First-principles data

At the r²SCAN with the gap of G₀W₀@r²SCAN, with independent particles level, Bi3SbO7 (P-1) (gap: G0W0) shows a largest principal refractive index in the long-wavelength limit of 2.23 and a WDD single-effective-oscillator energy Eo of 7.9 eV. According to rev-vdW-DF2, La2PI2 (P-3m1) has a ΔHf of -1.6 eV per atom. According to r2SCAN, the (01-2) surface plane of Na4WO5 (P-1) has a surface energy γ of 0.7 J m⁻². According to r2SCAN, the (113) surface plane of RbLaSe4 (P4/nbm) has a surface energy γ of 0.4 J m⁻². According to r2SCAN, TaFeB (P-62m) has a ΔHf of -0.6 eV per atom. At the r2SCAN level, CsBaNbS4 (P21/m) shows a calculated density of 3.43 g/cm3, an energy relative to competing phases of 10 meV atom⁻¹ and a cohesive energy Ec of 4.71 eV per atom. According to r2SCAN, LaRh3P (I4mm) has a volume per atom of 17 A^3/atom. At the r²SCAN+rVV10 level, Ga2SiTe (I-42d) shows a theoretical Kane energy parameter of the lowest vertical band-to-band transition of 0.00 eV.